Computed values

TiSi2C3 [P3m1], (11-20) surface, 6.3 Å film
functional: r2SCAN meta-GGA
average nearest-neighbor distance ⟨dNN⟩: 1.848 Å
vertical distance between the film's topmost and bottommost nuclei: 5.017 Å
shortest interatomic distance: 1.794 Å

Pd4Si [P4/nbm], (100) facet, d_slab = 11.0 Å
functional: HISS
remark: doubtful: it includes the strain energy of another functional's geometry
γ_surf: 1.61 J/m2

K2OsO2Cl4 [I4/mmm], (101) facet, d_slab = 10.8 Å
functional: HISS
conduction band minimum below the vacuum level: 3.73 eV

beta-K2SO4-type Ba2SiO4, calcium on the barium site (7-fold site), sublattice concentration 1/8
functional: MACE-MPA-0+D3(BJ) (machine-learned potential)
ΔE_sub: -0.06 eV

Fe9O10 [P-1], neutral oxygen vacancy defect (site 4 of 5), 38-site supercell
functional: r2SCAN meta-GGA
remark: not the ground state
average outward displacement of the defect's nearest neighbors: -0.222 Å
maximum host-atom displacement Δr_max: 0.463 Å

Na2In2AsP [P-1]
functional: r2SCAN meta-GGA
bulk modulus K: 33 GPa

CuZn2Al [Pmmn], (100) facet, d_slab = 8.6 Å
functional: HISS
remark: doubtful: it includes the strain energy of another functional's geometry
γ_surf: 0.69 J/m2

BaLa5Sb6 [C2/m], potassium on the lanthanum site (site 3 of 3), sublattice concentration 1/15
functional: r2SCAN+SOC
electronic density of states near the Fermi level (within about 0.4 eV): 0.536 states/eV per atom

Mg6LaCu2 [P4/mmm]
functional: r2SCAN meta-GGA
unit-cell edge length a: 4.340 Å
c lattice constant: 10.41 Å

BaPdCuGa2 [P4/nmm], (110) facet, d_slab = 6.5 Å
functional: DFT-LDA
calculated E_gap: 0.00 eV

HfZr2S3Se3 [Cm]
functional: HSE06+D3
mean interatomic distance between zirconium and its 6 nearest neighbouring atoms: 2.619 Å

La2Rh3Ge [P6_3/mmc], (10-10) facet, d_slab = 14.6 Å
functional: HSE06 hybrid DFT
electronic density of states near the Fermi level (within about 0.2 eV): 0.483 states/eV per atom

TaMoS3Se [R3m], tellurium on the selenium site, sublattice concentration 1/4
functional: HSE06+D3(BJ)
electronic density of states near the Fermi level (within about 0.4 eV): 0.312 states/eV per atom

MgAg2GeS4 [I-4], (100) facet, d_slab = 8.5 Å
functional: HSE06 hybrid DFT
calculated Eg^dir: 2.589 eV

Ge9C [Imm2]
functional: DFT (PBEsol)
electronic density of states near the Fermi level (within about 0.2 eV): 0.056 states/eV per atom

Ta5MoMn2Ga4C4 [Cm], small pair separation
functional: DFT (PBEsol)
minimum Mo–Mo separation: 2.935 Å